{"compound": "tetragonal Ga2SbP", "space_group": "I-42d, No. 122", "method": "the study of doping limits (r²SCAN+rVV10, against HSE06's band edges)", "n-type doping limit (E_CBM − E_F) [eV]": 0.12, "p-type pinning level E_pin − E_VBM [eV]": -0.85}
{"compound": "orthorhombic Sr2BN2F", "space_group": "Pnma, No. 62", "method": "the study of doping limits (r²SCAN, against HSE06's band edges)", "n-type doping limit (E_CBM − E_F) [eV]": -0.38}